1. Be2SnGeP2As2 in C2, No. 5: r2SCAN meta-GGA theoretical E_gap 0.94 eV
2. Mg3BeS2Se2 in R3m, No. 160: evGW0@r2SCAN theoretical E_gap 4.44 eV
3. Ca2Pt3Sn in R-3m, No. 166: HISS+SOC theoretical E_gap 0.00 eV
4. Na2Te5 in C2/m: DFT-LDA theoretical E_gap 0.00 eV
5. InPS2Se2 in P1: DFT (PBEsol) theoretical E_gap 1.79 eV
6. VWGe2Si2 in C2/m, on the lattice of TaWGe2Si2: HISS theoretical E_gap 0.00 eV
7. Cu3Ni in P6_3/mmc, No. 194: HSE06 hybrid DFT theoretical E_gap 0.00 eV; vs experiment: Cu0.75Ni0.25 (alloy, Fm-3m): band gap = 0 eV (metallic, no gap)
8. NiCuN in P4/nmm, No. 129, under 12 GPa: HSE06 hybrid DFT (remark: doubtful: it relaxed to a cell whose proportions differ from the given one's by over 8%) theoretical E_gap 0.00 eV